Simulation summary

## gas-phase ion-pair formation e⁻ + Ta(NtBu)H3 → TaH3⁻ + NtBu⁺ (rearranged) + e⁻
CCSD(T)//ωB97X-D3(BJ) results
remark: not checked against measurements
Eth (thermochemical, 0 K): 12.11 eV

## dissociative (e,2e) reaction of gas-phase SiBr2 leading to neutral SiBr and the Br⁺ ion
r²SCAN-D4//ωB97X-D3(BJ) results
remark: not checked against measurements
Eth (thermochemical, 0 K): 15.54 eV

## gas-phase dissociative ionization e⁻ + styrene → C8H7⁺ (SMILES [CH]=Cc1ccccc1) (rearranged) + H + 2 e⁻
PBE0-D3(BJ)//ωB97X-D3(BJ) results
Eth (thermochemical, 0 K): 10.94 eV

## gas-phase dissociative ionization e⁻ + iPrCpH → C7H9⁺ (SMILES C[CH]C1=CC=CC1) + CH3 + 2 e⁻, parent molecule: 1-isopropylcyclopentadiene
PBE0-D3(BJ)//ωB97X-D3(BJ) results
Eth (thermochemical, 0 K): 9.28 eV

## gas-phase dissociative ionization e⁻ + Zn(OiPr)2 → Zn(OiPr) + OiPr⁺ (rearranged) + 2 e⁻
ωB97M-V//ωB97X-D3(BJ) results
remark: not checked against measurements
Eth (thermochemical, 0 K): 9.21 eV

## dissociative (e,2e) reaction of gas-phase GaHF leading to neutral GaH and the F⁺ ion
B2GP-PLYP-D3(BJ)//ωB97X-D3(BJ) results
remark: not checked against measurements
Eth (thermochemical, 0 K): 21.43 eV

## the gas-phase dissociative ionization e⁻ + GaMe(OtBu) → Ga(OtBu) + CH3⁺ + 2 e⁻
ωB97M-V//ωB97X-D3(BJ) results
remark: not checked against measurements
Eth (thermochemical, 0 K): 10.60 eV

## gas-phase DEA pathway of Si2H3 with SiH2⁻ as the ionic fragment and SiH as the neutral fragment, parent molecule: disilenyl radical
B2GP-PLYP-D3(BJ)//ωB97X-D3(BJ) results
remark: not checked against measurements
Eth (thermochemical, 0 K): 1.43 eV

## gas-phase dissociative ionization e⁻ + MoO2(OEt) → MoO(OEt)⁺ + O + 2 e⁻
PBE0-D3(BJ)//ωB97X-D3(BJ) results
remark: not checked against measurements
Eth (thermochemical, 0 K): 13.75 eV

## gas-phase dissociative ionization e⁻ + Sn(CH2Ph)Cl3 → Sn(CH2Ph)Cl2 + Cl⁺ + 2 e⁻
r²SCAN-D4//ωB97X-D3(BJ) results
remark: not checked against measurements
Eth (thermochemical, 0 K): 16.55 eV

## the gas-phase dissociative ionization e⁻ + SnMe3(OH) → SnMe2(OH)⁺ + CH3 + 2 e⁻
r²SCAN-D4//ωB97X-D3(BJ) results
remark: not checked against measurements
Eth (thermochemical, 0 K): 9.31 eV

## the gas-phase dissociative ionization e⁻ + InMe2(hfac) → InMe(hfac) + CH3⁺ + 2 e⁻, hfac: hexafluoroacetylacetonato
PBE0-D3(BJ)//ωB97X-D3(BJ) results
remark: not checked against measurements
Eth (thermochemical, 0 K): 12.71 eV

## gas-phase dissociative electron attachment e⁻ + ZnCl2(OMe2) → ZnCl(OMe2) + Cl⁻
r²SCAN-D4//ωB97X-D3(BJ) results
remark: not checked against measurements
Eth (thermochemical, 0 K): 1.03 eV

## dissociative electron capture by Bi(SH) in the gas phase to form Bi⁻ and SH
r²SCAN-D4//ωB97X-D3(BJ) results
remark: not checked against measurements
Eth (thermochemical, 0 K): 1.19 eV

## the gas-phase dissociative electron attachment e⁻ + SnCl3(OMe) → SnCl3⁻ + OCH3
PBE0-D3(BJ)//ωB97X-D3(BJ) results
remark: not checked against measurements
Eth (thermochemical, 0 K): -1.17 eV

## gas-phase dissociative electron attachment e⁻ + CuCp(NMe3) → Cu(NMe3)⁻ (as loosely held pieces) + Cp
B2GP-PLYP-D3(BJ)//ωB97X-D3(BJ) results
remark: not checked against measurements
Eth (thermochemical, 0 K): 2.82 eV

## the gas-phase dissociative electron attachment e⁻ + AlH(nPr) → Al(nPr) + H⁻
CCSD(T)//ωB97X-D3(BJ) results
remark: not checked against measurements
Eth (thermochemical, 0 K): 1.26 eV

## gas-phase DEA pathway of GaCl(NH2) with GaCl⁻ as the ionic fragment and NH2 as the neutral fragment
CCSD(T)//ωB97X-D3(BJ) results
remark: not checked against measurements
Eth (thermochemical, 0 K): 1.17 eV

## electron-attachment-induced cleavage of vapor-phase CoF(CO)3 into neutral Co(CO)3 and the atomic fluorine anion
PBE0-D3(BJ)//ωB97X-D3(BJ) results
remark: not checked against measurements; a ground state's spin is unsure
Eth (thermochemical, 0 K): 0.89 eV

## TaBr4⁻ + Cl dissociation channel of electron attachment to an isolated TaClBr4 molecule
ωB97M-V//ωB97X-D3(BJ) results
remark: not checked against measurements; far from the other functionals
Eth (thermochemical, 0 K): 1.18 eV

## the gas-phase dissociative ionization e⁻ + SnBrI → SnBr + I⁺ + 2 e⁻
PBE0-D3(BJ)//ωB97X-D3(BJ) results
remark: not checked against measurements
Eth (thermochemical, 0 K): 13.09 eV

## the gas-phase ion-pair formation e⁻ + GeClBr2 → GeClBr⁺ + Br⁻ + e⁻
CCSD(T)//ωB97X-D3(BJ) results
remark: not checked against measurements
Eth (thermochemical, 0 K): 8.00 eV

## the gas-phase dissociative electron attachment e⁻ + MnH(CO)4 → MnH(CO)3⁻ + CO
r²SCAN-D4//ωB97X-D3(BJ) results
remark: not checked against measurements; the double hybrid and the other functionals disagree
Eth (thermochemical, 0 K): -0.08 eV

## gas-phase dissociative ionization e⁻ + In(NHMe)3 → In(NHMe)2⁺ + NHMe + 2 e⁻
B2GP-PLYP-D3(BJ)//ωB97X-D3(BJ) results
remark: not checked against measurements
Eth (thermochemical, 0 K): 9.06 eV

## the gas-phase ion-pair formation e⁻ + MoF5 → MoF4⁺ + F⁻ + e⁻
r²SCAN-D4//ωB97X-D3(BJ) results
remark: not checked against measurements
Eth (thermochemical, 0 K): 10.26 eV

## the gas-phase dissociative electron attachment e⁻ + CFClBr → CClBr + F⁻
PBE0-D3(BJ)//ωB97X-D3(BJ) results
remark: not checked against measurements
Eth (thermochemical, 0 K): 1.14 eV

## gas-phase dissociative electron attachment e⁻ + ZnEt2(PMe3) → ZnEt(PMe3)⁻ (as loosely held pieces) + C2H5
r²SCAN-D4//ωB97X-D3(BJ) results
remark: not checked against measurements
Eth (thermochemical, 0 K): 2.00 eV

## gas-phase dissociative electron attachment e⁻ + styrene → C8H7 (SMILES [CH]=Cc1ccccc1) + H⁻
PBE0-D3(BJ)//ωB97X-D3(BJ) results
remark: not checked against measurements
Eth (thermochemical, 0 K): 4.00 eV

## the gas-phase dissociative electron attachment e⁻ + BCl2(SMe) → BCl(SMe) + Cl⁻
PBE0-D3(BJ)//ωB97X-D3(BJ) results
remark: not checked against measurements
Eth (thermochemical, 0 K): 1.46 eV

## the gas-phase dissociative electron attachment e⁻ + WO2(NMe2)2 → WO2(NMe2)⁻ + NMe2
r²SCAN-D4//ωB97X-D3(BJ) results
remark: not checked against measurements
Eth (thermochemical, 0 K): 2.16 eV

## gas-phase dissociative electron attachment e⁻ + tBuNH2 → (CH3)2CNH2 + CH3⁻, parent molecule: tert-butylamine
r²SCAN-D4//ωB97X-D3(BJ) results
remark: not checked against measurements
Eth (thermochemical, 0 K): 3.16 eV

## gas-phase dissociative ionization e⁻ + InMeEt → InEt⁺ + CH3 + 2 e⁻
B2GP-PLYP-D3(BJ)//ωB97X-D3(BJ) results
remark: not checked against measurements
Eth (thermochemical, 0 K): 7.93 eV